Calculated properties

Q: What does HISS give for the (101) surface of PdFeOTe in P4/nmm (3.5 Å film) (remark: doubtful: the cells may differ in a second way, such as a distortion that only some of them made, so their differences needn't come from the stated change)?
A: The magnetic moment is 0.90 μB per atom.

Task: estimate the HSE result for AlB2-type CrB$_2$ (10-11) (9.6 Å thick) (remark: doubtful: the run may have ended in a false, metastable or unconverged electronic or spin state).
Answer: magnetic moment 0.41 μB per atom